DFT results

Within LDA, monoclinic Pd4CoIr7 [C2, #5] is found to have a DOS within ~0.4 eV of EF of 1.218 states/eV per atom, a spin polarisation near the Fermi level of -1.11 % and a largest local spin magnetic moment μ_spin of 1.594 μB.